Computed values

WRuN [P4/nmm] by DFT-PBE -> lattice parameter along the a axis 2.829 angstrom, c 8.766 angstrom, theoretical density 14.15 g/cm3, average nearest-neighbor distance 2.316 angstrom, closest atom–atom distance 2.130 angstrom